First-principles data

* Ni₃ZnSi (Pm-3m): SevenNet-0 (machine-learned potential) (remark: without LO-TO splitting) highest-frequency Γ mode without LO–TO splitting 462 cm^-1
* Cd₃MgZn₂O₆ (P31m), +1% uniaxial strain along [11-20], other dimensions held: GGA-PBEsol (remark: without LO-TO splitting) highest-frequency Γ mode without LO–TO splitting 532 cm^-1